DFT results

[hybrid DFT (HSE06)] Cl_O defect in a-In-Ga-O (In/Ga = 1/2), at an O site originally bonded to Ga at 1.83 Å, In at 2.06 Å, In at 2.15 Å (remark: a learned potential made the glass; not checked against measurements; one site in one model): O-vacancy filling reaction energy vs. ½Cl₂ (q_empty = 0, q_filled = +1, EF at CBM, favorable below zero) = -0.94 eV, O-vacancy filling reaction energy vs. ½Cl₂ (q_empty = +2, q_filled = +1, EF at CBM, favorable below zero) = -1.30 eV
[HISS] chlorine substituting for oxygen in amorphous InGaZnO₄ with a low density of 5.24 g/cm³, at an O site originally bonded to Ga at 1.81 Å, Ga at 1.86 Å, Zn at 2.00 Å (remark: a learned potential made the glass; not checked against measurements; one site in one model): O-vacancy filling reaction energy vs. ½Cl₂ (q_empty = 0, q_filled = +1, EF at CBM, favorable below zero) = -1.71 eV, O-vacancy filling reaction energy vs. ½Cl₂ (q_empty = +2, q_filled = +1, EF at CBM, favorable below zero) = -3.43 eV
[hybrid DFT (HSE06)] nitrogen incorporated in place of oxygen in an amorphous oxide of In, Ga and Zn in the atomic ratio 2:3:1, mean over sites (remark: a learned potential made the glass; not checked against measurements, and a related check on crystals missed; the sites that gave a value needn't be typical): O-vacancy filling reaction energy vs. ½N₂ (q_empty = 0, q_filled = -1, EF at CBM, favorable below zero) = 0.11 eV, O-vacancy filling reaction energy vs. ½N₂ (q_empty = +2, q_filled = -1, EF at CBM, favorable below zero) = -0.26 eV
[HSE06 (relaxed in HSE06)] F_O defect in a-In-Zn-O (In/Zn = 2/1), at an O site originally bonded to In at 2.09 Å, In at 2.09 Å, In at 2.12 Å (remark: a learned potential made the glass; not checked against measurements; one site in one model): O-vacancy filling reaction energy vs. ½F₂ (q_empty = 0, q_filled = +1, EF at CBM, favorable below zero) = -4.37 eV, O-vacancy filling reaction energy vs. ½F₂ (q_empty = +2, q_filled = +1, EF at CBM, favorable below zero) = -3.32 eV
[DD-PBE0] nitrogen incorporated in place of oxygen in an amorphous oxide of In, Ga and Zn in the atomic ratio 2:1:2, at an O site originally bonded to Zn at 1.97 Å, In at 2.04 Å, In at 2.09 Å (remark: a learned potential made the glass; not checked against measurements, and a related check on crystals missed; one site in one model): O-vacancy filling reaction energy vs. ½N₂ (q_empty = 0, q_filled = -1, EF at CBM, favorable below zero) = 0.83 eV, O-vacancy filling reaction energy vs. ½N₂ (q_empty = +2, q_filled = -1, EF at CBM, favorable below zero) = -0.19 eV
[DFT (r2SCAN)] Cl_O defect in a-In-Ga-O (In/Ga = 3/1), mean over sites (remark: a learned potential made the glass; not checked against measurements; the sites that gave a value needn't be typical): O-vacancy filling reaction energy vs. ½Cl₂ (q_empty = 0, q_filled = +1, EF at CBM, favorable below zero) = -1.99 eV
[DD-PBE0] Cl on O's site in amorphous Ga-Zn oxide (Ga:Zn = 1:2), at an O site originally bonded to Ga at 1.85 Å, Zn at 1.97 Å, Zn at 2.02 Å, Zn at 2.12 Å (remark: a learned potential made the glass; not checked against measurements; one site in one model): O-vacancy filling reaction energy vs. ½Cl₂ (q_empty = 0, q_filled = +1, EF at CBM, favorable below zero) = -1.26 eV, O-vacancy filling reaction energy vs. ½Cl₂ (q_empty = +2, q_filled = +1, EF at CBM, favorable below zero) = -2.93 eV
[DFT (r2SCAN)] F on O's site in amorphous In2O3, at an O site originally bonded to In at 2.12 Å, In at 2.12 Å, In at 2.18 Å, In at 2.25 Å (remark: a learned potential made the glass; not checked against measurements; one site in one model): O-vacancy filling reaction energy vs. ½F₂ (q_empty = 0, q_filled = +1, EF at CBM, favorable below zero) = -5.10 eV, O-vacancy filling reaction energy vs. ½F₂ (q_empty = +2, q_filled = +1, EF at CBM, favorable below zero) = -4.16 eV
[HISS] fluorine incorporated in place of oxygen in an amorphous oxide of In, Ga and Zn in the atomic ratio 1:2:1, at an O site originally bonded to Zn at 1.93 Å, Zn at 1.94 Å, Zn at 2.01 Å, Ga at 2.02 Å (remark: a learned potential made the glass; not checked against measurements; one site in one model): O-vacancy filling reaction energy vs. ½F₂ (q_empty = 0, q_filled = +1, EF at CBM, favorable below zero) = -4.88 eV, O-vacancy filling reaction energy vs. ½F₂ (q_empty = +2, q_filled = +1, EF at CBM, favorable below zero) = -5.16 eV
[DD-PBE0] Cl on O's site in amorphous In-Ga-Zn oxide (In:Ga:Zn = 5:1:6), at an O site originally bonded to Zn at 1.91 Å, Zn at 1.93 Å, Zn at 1.94 Å, Zn at 1.98 Å (remark: a learned potential made the glass; not checked against measurements; one site in one model): O-vacancy filling reaction energy vs. ½Cl₂ (q_empty = 0, q_filled = +1, EF at CBM, favorable below zero) = -1.32 eV, O-vacancy filling reaction energy vs. ½Cl₂ (q_empty = +2, q_filled = +1, EF at CBM, favorable below zero) = -2.17 eV
[hybrid DFT (HSE06)] N_O defect in a-Ga-Zn-O (Ga/Zn = 1/1), at an O site originally bonded to Ga at 1.80 Å, Zn at 1.85 Å, Zn at 1.96 Å (remark: a learned potential made the glass; not checked against measurements, and a related check on crystals missed; one site in one model): O-vacancy filling reaction energy vs. ½N₂ (q_empty = 0, q_filled = -1, EF at CBM, favorable below zero) = 0.42 eV, O-vacancy filling reaction energy vs. ½N₂ (q_empty = +2, q_filled = -1, EF at CBM, favorable below zero) = -1.21 eV
[hybrid DFT (HSE06)] O-site N dopant in a-Ga₂O₃, at an O site originally bonded to Ga at 1.83 Å, Ga at 1.91 Å, Ga at 1.92 Å (remark: a learned potential made the glass; not checked against measurements, and a related check on crystals missed; one site in one model): O-vacancy filling reaction energy vs. ½N₂ (q_empty = 0, q_filled = -1, EF at CBM, favorable below zero) = -1.10 eV, O-vacancy filling reaction energy vs. ½N₂ (q_empty = +2, q_filled = -1, EF at CBM, favorable below zero) = -2.46 eV